Task: estimate the DFT-r2SCAN result for O5PTiV in C2/c, no. 15.
Answer: largest site-resolved magnetic moment 2.09 μB, saturation magnetic polarisation J_s 0.00 T and magnetic energy difference ΔE = E_other − E_FM (lowest-energy other order) -4 meV per magnetic atom

Q: What does DFT-r2SCAN give for Be2N3Tc in Cm, no. 8?
A: The largest site-resolved magnetic moment is 0.45 μB, the saturation magnetic polarisation J_s is 0.00 T, the absolute spin polarisation at the Fermi level is 0.0 % and the magnetic energy difference ΔE = E_other − E_FM (lowest-energy other order) is -136 meV per magnetic atom.

Q: What does r2SCAN+rVV10 give for As2Mn2Zn in P-4m2, no. 115?
A: The largest site-resolved magnetic moment is 3.93 μB, the saturation magnetic polarisation J_s is 0.00 T and the magnetic energy difference ΔE = E_other − E_FM (lowest-energy other order) is -423 meV per magnetic atom.

Q: What does r2SCAN+U give for NiO10Sb2Si2 in P-1, no. 2 (remark: the magnetic order is undecided)?
A: The largest site-resolved magnetic moment is 1.71 μB, the saturation magnetic polarisation J_s is 0.00 T and the magnetic energy difference ΔE = E_other − E_FM (lowest-energy other order) is 0.0 meV per magnetic atom.

Q: What does r2SCAN+rVV10 give for CrNiO3 in R32, no. 155?
A: The largest site-resolved magnetic moment is 2.08 μB, the saturation magnetic polarisation J_s is 1.00 T, the absolute spin polarisation at the Fermi level is 100 % and the magnetic energy difference ΔE = E_other − E_FM (lowest-energy other order) is 6.3 meV per magnetic atom.

Q: What does DFT-r2SCAN give for O4SiTa in I41/amd, no. 141?
A: The largest site-resolved magnetic moment is 0.47 μB, the saturation magnetic polarisation J_s is 0.00 T and the magnetic energy difference ΔE = E_other − E_FM (lowest-energy other order) is -13 meV per magnetic atom.

Q: What does DFT-r2SCAN give for Ni2MnGe in Pmmn?
A: The largest site-resolved magnetic moment is 3.62 μB, the saturation magnetic polarisation J_s is 1.08 T, the absolute spin polarisation at the Fermi level is 13 % and the magnetic energy difference ΔE = E_other − E_FM (lowest-energy other order) is 87 meV per magnetic atom.

Task: estimate the r2SCAN+rVV10 result for CaCl6Cr2 in P-1, no. 2.
Answer: largest site-resolved magnetic moment 3.40 μB, saturation magnetic polarisation J_s 0.00 T and magnetic energy difference ΔE = E_other − E_FM (lowest-energy other order) -14 meV per magnetic atom

Task: estimate the DFT-r2SCAN result for Al2CeFe10 in C2/m, no. 12.
Answer: largest site-resolved magnetic moment 2.79 μB, saturation magnetic polarisation J_s 1.54 T and absolute spin polarisation at the Fermi level 53 %

Q: What does DFT-PBE give for CuGd2RbS4 in Cmcm, no. 63?
A: The largest site-resolved magnetic moment is 6.86 μB, the saturation magnetic polarisation J_s is 0.00 T and the magnetic energy difference ΔE = E_other − E_FM (lowest-energy other order) is -8 meV per magnetic atom.

Q: What does DFT-r2SCAN give for Li5Sn in Immm?
A: The largest site-resolved magnetic moment is 0.10 μB, the saturation magnetic polarisation J_s is 0.09 T, the absolute spin polarisation at the Fermi level is 38 % and the magnetic energy difference ΔE = E_other − E_FM (lowest-energy other order) is 8 meV per magnetic atom.

Task: estimate the DFT-r2SCAN result for Ga3Mn5Pd in P-1, no. 2 (remark: the magnetic order is undecided).
Answer: largest site-resolved magnetic moment 3.86 μB, saturation magnetic polarisation J_s 0.06 T, absolute spin polarisation at the Fermi level 10 % and magnetic energy difference ΔE = E_other − E_FM (lowest-energy other order) -46 meV per magnetic atom

Task: estimate the DFT-r2SCAN result for In2Ni7O26Si8 in P1, no. 1 (remark: the magnetic order is undecided).
Answer: largest site-resolved magnetic moment 1.67 μB, saturation magnetic polarisation J_s 0.16 T and magnetic energy difference ΔE = E_other − E_FM (lowest-energy other order) -1 meV per magnetic atom

Task: estimate the DFT-r2SCAN result for Co2InY in Pmma, no. 51.
Answer: largest site-resolved magnetic moment 1.92 μB, saturation magnetic polarisation J_s 0.00 T, absolute spin polarisation at the Fermi level 0.0 % and magnetic energy difference ΔE = E_other − E_FM (lowest-energy other order) -2 meV per magnetic atom

Q: What does DFT-PBE give for LiFe2F6 in C2/m?
A: The largest site-resolved magnetic moment is 3.65 μB, the saturation magnetic polarisation J_s is 0.00 T and the magnetic energy difference ΔE = E_other − E_FM (lowest-energy other order) is -7 meV per magnetic atom.

Q: What does r2SCAN+U give for B2MnO4 in C2/c, no. 15?
A: The largest site-resolved magnetic moment is 4.25 μB, the saturation magnetic polarisation J_s is 0.00 T and the magnetic energy difference ΔE = E_other − E_FM (lowest-energy other order) is -25.5 meV per magnetic atom.

Task: estimate the DFT-PBE result for Ce3Ni2Si8 in Cmmm.
Answer: largest site-resolved magnetic moment 0.35 μB, saturation magnetic polarisation J_s 0.06 T, absolute spin polarisation at the Fermi level 49 % and magnetic energy difference ΔE = E_other − E_FM (lowest-energy other order) 0.0 meV per magnetic atom

Q: What does r2SCAN+rVV10 give for Mn7O8 in Fm-3m, no. 225?
A: The largest site-resolved magnetic moment is 4.15 μB, the saturation magnetic polarisation J_s is 0.21 T and the magnetic energy difference ΔE = E_other − E_FM (lowest-energy other order) is -99 meV per magnetic atom.

Q: What does PBE+U give for CoFeF6 in P21/c?
A: The largest site-resolved magnetic moment is 3.99 μB, the saturation magnetic polarisation J_s is 0.00 T and the magnetic energy difference ΔE = E_other − E_FM (lowest-energy other order) is -182 meV per magnetic atom.

Task: estimate the r2SCAN+rVV10 result for Cl3EuNa in Cmcm, no. 63 (remark: the magnetic order is undecided).
Answer: largest site-resolved magnetic moment 6.87 μB, saturation magnetic polarisation J_s 0.67 T and magnetic energy difference ΔE = E_other − E_FM (lowest-energy other order) 0.0 meV per magnetic atom

Q: What does DFT-PBE give for Gd2MnO6 in I-42m, no. 121?
A: The largest site-resolved magnetic moment is 6.80 μB, the saturation magnetic polarisation J_s is 0.00 T, the absolute spin polarisation at the Fermi level is 0.0 % and the magnetic energy difference ΔE = E_other − E_FM (lowest-energy other order) is -12 meV per magnetic atom.

Q: What does DFT-r2SCAN give for CFe3NbTi2 in I41/amd, no. 141?
A: The largest site-resolved magnetic moment is 2.53 μB, the saturation magnetic polarisation J_s is 0.66 T, the absolute spin polarisation at the Fermi level is 4 % and the magnetic energy difference ΔE = E_other − E_FM (lowest-energy other order) is 184 meV per magnetic atom.

Task: estimate the r2SCAN+rVV10 result for CuHMn2O6 in Pmn21, no. 31.
Answer: largest site-resolved magnetic moment 2.37 μB, saturation magnetic polarisation J_s 0.00 T and magnetic energy difference ΔE = E_other − E_FM (lowest-energy other order) -88 meV per magnetic atom

Task: estimate the DFT-PBE result for As2Mn6Na5Sb4 in I4/mmm, no. 139.
Answer: largest site-resolved magnetic moment 3.58 μB, saturation magnetic polarisation J_s 0.00 T, absolute spin polarisation at the Fermi level 0.0 % and magnetic energy difference ΔE = E_other − E_FM (lowest-energy other order) -319 meV per magnetic atom